Formula, Space group, Case, Functional, Result, lab value
cubic MoCs2Br6, Fm-3m, "neutral bromine vacancy (V_Br), supercell size: 36 atoms", r2SCAN+D3(BJ)-ATM, density of states N(E) averaged over approximately EF ± 0.4 eV 0.350 states/eV per atom; degree of spin polarisation around EF 99.97 %; total spin moment per cell 9 μ_B; maximum local spin moment 1.941 μ_B, -
beta-PbLi, Pm-3m, "silver on the lead site (Ag_Pb), 1 in every 16 substituted", DFT-PBEsol, density of states N(E) averaged over approximately EF ± 0.4 eV 0.346 states/eV per atom, -
CaMg8Al4, C2/m, "neutral Al-on-Mg antisite (14-fold site), 26-atom cell", TM, density of states N(E) averaged over approximately EF ± 0.4 eV 0.405 states/eV per atom, -
L12 Pd3Fe, -, -, DFT-PBEsol, density of states N(E) averaged over approximately EF ± 0.4 eV 1.029 states/eV per atom; degree of spin polarisation around EF -49.33 %; maximum local spin moment 3.329 μ_B, "ordered moment 3.1 μB (Cu3Au type, for Fe, atomically ordered, neutron diffraction)"
rhombohedral ZnAu2PtBa6, R3, "neutral platinum interstitial (Pt_i), supercell size: 30 atoms", hybrid DFT (HSE06), density of states N(E) averaged over approximately EF ± 0.4 eV 0.603 states/eV per atom, -
tetragonal Mo5W2Ta, P4_2/mmc, -, rev-vdW-DF2, density of states N(E) averaged over approximately EF ± 0.4 eV 0.502 states/eV per atom, -
MgAu6, P4/mmm, "Ag substituting for Au (8-fold site), 1 in 24", DFT-PBEsol, density of states N(E) averaged over approximately EF ± 0.4 eV 0.277 states/eV per atom, -
monoclinic InMg7, C2/m, "neutral nitrogen interstitial defect (N_i), supercell size: 32 atoms", TASK, density of states N(E) averaged over approximately EF ± 0.4 eV 0.317 states/eV per atom, -